Simulation summary

Compound; Symmetry; Case; Theory; Remark; Result
aqueous cleavage of the Si-N bond of SiCl(OH)2-NHSiH3 (a cluster model of nitride with leftover Cl) by water; -; 3 further explicit waters, in pure water, associative path; ωB97M-V/SMD//B3LYP-D4; this method missed its lab check; "ΔG_RC relative to isolated reactants (T = 25 °C) 9.1 kJ mol⁻¹; ΔG_TS1 relative to the sum of the isolated reactants (Si–O bond making, T = 25 °C) 40.0 kJ mol⁻¹; ΔG of the first intermediate (adduct) vs. separated reactants at 25 °C 24.1 kJ mol⁻¹; Gibbs free energy of the second intermediate (adduct) relative to the separated reactants at 25 °C 56.8 kJ mol⁻¹; Gibbs energy ΔG at 25 °C of the third intermediate (an adduct) referenced to infinitely separated reactants -8.8 kJ mol⁻¹; ΔG(isolated reactants → Si–N cleavage TS4) at 25 °C 7.7 kJ mol⁻¹"
Al0.67Sc0.33N (wurtzite), B content 16.7% of cation sites; -; (0001) film at +2% biaxial strain, one quasi-random Al24Sc16B8N48 cell; r²SCAN+rVV10; -; "mean Z*_⊥(Al), perpendicular to c 2.66 e; average cc component of the Born effective charge tensor of Al 2.82 e; mean Z*_⊥(Sc), perpendicular to c 3.17 e; average cc component of the Born effective charge tensor of Sc 3.49 e; mean Z*_⊥(B), perpendicular to c 2.45 e; average cc component of the Born effective charge tensor of B 2.31 e"
the reaction Ru(CH3C(O)CHC(CH2)O)* → Ru* + CH3C(O)CHC(CH2)O* on Ru(0001); -; -; r²SCAN+rVV10//rev-vdW-DF2; this method puts whole depositions too far uphill; reaction energy relative to isolated adsorbed species, without coadsorbate interactions -0.10 eV
the gas-phase oxidative addition Mo(CH2CHCH2)Cp(CO) + HCl → MoH(CH2CHCH2)CpCl(CO); -; -; r²SCAN-D4//ωB97X-D3(BJ); "the same calculation in ωB97M-V missed its lab check on activation energies; part of the path wasn't followed, so the barrier may be higher"; enthalpy barrier at 298 K with respect to the free reactants on the singlet potential energy surface -52.2 kJ mol⁻¹
wurtzite AlN co-doped with Mg (16.7% of cation sites) and Ti (16.7% of cation sites); -; stress-free, one quasi-random Al32Mg8Ti8N48 cell, single domain; HSE06 hybrid DFT; the same calculation in r2SCAN+rVV10 missed its lab check; "piezoelectric coefficient d33 10.8 pm/V; piezoelectric coefficient d31 -4.0 pm/V; piezoelectric coefficient d15 -2.1 pm/V; clamped-film piezoelectric coefficient d33,f along c 7.16 pm/V"
gas-phase reaction CH3CH(CH3)NCHCHNC(CH2)CH3 → CH3C(CH2)NCHCHNC(CH3)CH3 + H; -; -; RPBE//PBE0-D3(BJ); not checked against measurements; ΔH_rxn at 298 K 287.7 kJ mol⁻¹
isolated slab with 6 metal-atom layers built from bulk ferroelectric Pca21 HfO2 in the (001) orientation; -; polar axis c, in-plane lattice relaxed, with areas as cut, with 1 × (OH⁻ added on the positive face and H⁺ added on the negative face) per 26 Å² cell; r²SCAN+rVV10; "the same calculation in HSE06 missed its lab check; sensitive to the arrangement of H; the k-mesh can miss a band edge"; "ionization energy from the bulk VBM at the positive polar surface 6.87 eV; ionisation potential from the bulk valence band maximum at the negatively polarised face 6.75 eV"
Bi-doped 3C-SiC (F-43m, 7.6×10²⁰ cm⁻³, 1.56% of Si sites substituted); -; periodic array of neutral dopants, at the undoped r2SCAN lattice, no spin-orbit coupling; r2SCAN meta-GGA; the same calculation in HSE06 missed its lab check; calculated ΔE_g on doping (host-like band edges) 0.010 eV
clean surface of InGaZnO4 in the amorphous phase; -; Al atom (bonded to 3 C, and to O of the surface) of intact adsorbed AlEt3, coverage 0.86 per nm²; HSE06 ΔSCF on r²SCAN+rVV10 geometries; "not checked against measurements; one small patch, and a learned potential made the glass; at best metastable, as a reacted form is lower"; XPS chemical shift of Al 2p3/2 relative to aluminum bonded to 3 C in gaseous triethylaluminum (TEA) -0.19 eV
SiO2(101) (α-cristobalite, single SiOH: 4.9 nm⁻²); -; "O atom (in C2H7O3Si; bonded to C and Si; one of 2 alike) of the adsorbed product of the step O-Si(nPr)(OMe)2* + H2O → O-Si(OH)(OMe)2* + C3H8 (earlier: Si(nPr)(OMe)3 binds at O-H and loses OMe as MeOH), coverage 0.61 per nm²"; HSE06 ΔSCF on r²SCAN+rVV10 geometries; "not checked against measurements; the product may have lower forms"; core-level O 1s binding-energy shift (relative to O bonded to C and Si in gaseous Si(nPr)(OMe)3) 0.39 eV
bare Cu(111) surface; -; "(cyclopentadienyl)tris(dimethylamido)hafnium adsorbed on a full inhibitor layer of HCOOH (bound by HCOOH → CHO2* + ½ H2; 6.7 per nm²), less one molecule per cell,, 1.48 nm² cell, gas at 10 Pa"; transition-state theory on r²SCAN+rVV10; "not checked against measurements; the inhibitors move aside, over an unknown barrier; with estimated vibrations"; log₁₀ of the equilibrium fractional surface coverage of the undissociated molecule at 250 °C, reactions excluded -5.6
gas-phase reaction AuCl(C2H4) → AuCl + C2H4; -; -; a collision-limit estimate on PBE0-D3(BJ); not checked against measurements; "log10 of an upper bound on the high-pressure rate constant in s⁻¹ at 200 °C -4.9; log10 of an upper bound on the high-pressure rate constant in s⁻¹ at 300 °C -1.0; log10 of an upper bound on the high-pressure rate constant in s⁻¹ at 400 °C 1.8"
W(CH3)(ad) + H(ad) → W(ad) + CH4(ad) on W(110); -; -; harmonic transition-state theory on rev-vdW-DF2; "this method missed its lab check on barriers; only an estimate, as no saddle converged"; "common logarithm of the rate constant of the forward reaction in s⁻¹ per site, at 200 °C and unit coverages 3.4; common logarithm of the rate constant of the forward reaction in s⁻¹ per site, at 300 °C and unit coverages 5.0; common logarithm of the rate constant of the forward reaction in s⁻¹ per site, at 400 °C and unit coverages 6.2; log10 of the backward rate constant in site⁻¹ s⁻¹ at 300 °C and unit coverages 8.6"
bilayer of α-In2Se3 (fourfold side down) on α-In2Se3 (fourfold side up) sliding from AcBbA BaAcB to AcBbA CbBaC stacking; -; sites lettered from the bottom, anions in capitals; optB86b-vdW; "not checked against measurements; sensitive to the choice of valence shells"; "interlayer binding energy (in AcBbA CbBaC stacking) 19.14 meV/Å²; peak interlayer shear stress (out of AcBbA CbBaC stacking) 371 MPa"
bare Mo(110) surface; -; reaction benzotriazole → C6H4N3* + H* (by C-H scission), 1.12 nm² cell, gas at 10 Pa; transition-state theory on r²SCAN+rVV10; "this method missed its lab check on sticking probabilities; assumes that the H is carried off; with estimated vibrations"; "log10 of the net rate per site in s⁻¹ at 150 °C, for this reaction in the absence of competing ones 4.3; log10 of the net rate per site in s⁻¹ at 250 °C, for this reaction in the absence of competing ones 4.3; log10 of the net rate per site in s⁻¹ at 350 °C, for this reaction in the absence of competing ones 4.3; log10 of the net rate per site in s⁻¹ at 450 °C, for this reaction in the absence of competing ones 4.3"
a-Al2O3 slab with 7.2 surface OH per nm²; -; reaction O-H* + Mo(cht)(CO)3 → O-Mo(CO)3(cht·H)* (Mo(cht)(CO)3 = tricarbonyl(cycloheptatriene)molybdenum), 1.11 nm² cell, gas at 10 Pa; transition-state theory on optB88-vdW//r²SCAN+rVV10; "r2SCAN+rVV10 missed its lab check on sticking probabilities; a lower path may exist; one patch of a glass that a learned potential made; the slab has a lower form; with estimated vibrations"; lg(k/s⁻¹) for the reaction starting from the adsorbed state, 250 °C -0.1
otherwise H-saturated Si(001)(2×1); -; "reaction GeH3* → GeH* + H2(g) (elimination from an adsorbed fragment; the group's H leaves with one of its own H atoms) at the two atoms of one dimer (Ge-GeH3 and Ge-H), 2.36 nm² cell"; transition-state theory on HSE06-D3(BJ)//r²SCAN+rVV10; "not checked against measurements; a lower path may exist"; "common logarithm of the reaction rate constant over the barrier (s⁻¹) at T = 400 °C -0.4; common logarithm of the reaction rate constant over the barrier (s⁻¹) at T = 600 °C 2.8; common logarithm of the reaction rate constant over the barrier (s⁻¹) at T = 800 °C 4.8; common logarithm of the reaction rate constant over the barrier (s⁻¹) at T = 1000 °C 6.2"
Al3Ti; I4/mmm; 0.2 at.% excess Al, D022 structure; RPBE + transition-state theory with r²SCAN vibrations; the same calculation in r2SCAN missed its lab check on diffusion in compounds; "Arrhenius activation energy of the basal-plane mass-transport diffusion coefficient of Ti (not the tracer coefficient) at 300 °C 2.98 eV; lg(D_⊥c/(cm²/s)) of Ti, net-transport non-tracer diffusivity, T = 100 °C -42.5; lg(D_⊥c/(cm²/s)) of Ti, net-transport non-tracer diffusivity, T = 300 °C -28.4; lg(D_⊥c/(cm²/s)) of Ti, net-transport non-tracer diffusivity, T = 400 °C -24.5"
Ni2SbTe2; P6_3/mmc; r2SCAN structure; r²SCAN + SOC + Boltzmann transport with a constant mean free path; "not checked against measurements; without dispersion, so weakly bound layers or chains may lie too far apart"; "orbital magnetoresistance with the field perpendicular to the current (three-axis average, field × mean free path = 100 T nm) 1.9 %; orbital magnetoresistance with the field perpendicular to the current (three-axis average, field × mean free path = 1000 T nm) 70 %; orbital contribution to the longitudinal magnetoresistance at Bλ = 100 T nm, averaged over x, y and z 0.32 %; orbital contribution to the longitudinal magnetoresistance at Bλ = 1000 T nm, averaged over x, y and z 4.0 %"
freestanding (110)-oriented tetragonal ZrO2 (P42/nmc) thin film with a thickness of 6 cation layers; -; indexed on a 3.6 × 3.6 × 5.2 Å cell, with 2 HF taken up on each face per 26 Å² cell; r²SCAN+rVV10; not checked against measurements; "surface energy per unit area (mean of both faces, relative to the crystal and free HF at 0 K) -1.00 J/m^2; energy with respect to the bulk monoclinic (P21/c) phase and isolated HF at 0 K -215.0 meV per cation; E(parent bulk) − E(monoclinic P21/c bulk) 60.9 meV per cation; total-energy change on adsorption per HF added to the pristine slab (negative if stabilizing) -2.592 eV"
magnesia; Fm-3m; N-B pair (N_O–B_Mg), in its lowest form at each charge; DD-r²SCAN; not checked against measurements; "P_min (q = 0), lowest principal value of the elastic dipole tensor P_ij (P > 0 for expansion) -0.6 eV; median of the three elastic dipole tensor eigenvalues for the defect with charge 0 (positive when the crystal tends to expand) 1.5 eV; largest principal value of the elastic dipole tensor in charge state 0 (positive for lattice expansion) 8.9 eV"
Co3(CO)9Se(cr); -; molecular crystal, space group P-1, 2 formula units per primitive cell; rev-vdW-DF2; "this method missed its lab check on differences between like compounds; this functional's sublimation energies depend on the pseudopotentials"; "static sublimation energy without vibrational contributions 99.3 kJ mol⁻¹; latent heat of sublimation at 298 K, estimated by subtracting 2RT from the static energy 94.3 kJ mol⁻¹; static sublimation energy without molecular relaxation 102.0 kJ mol⁻¹; monomer relaxation energy E(optimized) − E(crystal geometry) -2.7 kJ mol⁻¹"
the aqueous cleavage of the Ga-N bond of Ga(OH)2(H2O)-NHGa(OH)2(H2O) (a cluster model of GaN) by HF; -; 3 further explicit waters, etchant at 1 mol/L, a path on which the metal first binds the new group; ωB97M-V/SMD//B3LYP-D4; "this method missed its lab check; the metal has fewer neighbors than in many solids, so may react far more easily than its film; the metal may hold too few waters; ωB97M-V's barriers on metals are below measured ones; forms with a further bridge, which can be much lower, were left out"; "free energy of activation ΔG_act (25 °C, max. rise from reactants or any prior minimum) 53.2 kJ mol⁻¹; log10 of the Eyring rate constant per bond (s⁻¹) at 25 °C and 1 M etchant 3.5"
vacancy-compensated La-doped Pca2₁ Hf0.5Zr0.5O2, La on 12.5% of cation sites and vacancies on 3.12% of O sites; -; stress-free, one quasi-random Hf14Zr14La4O62 cell, single domain, axis 1 the long one and 3 along the polarization as counted from fluorite; DFT-LDA; "not checked against measurements; functionals disagree widely"; piezoelectric tensor element e33 -0.74 C m⁻²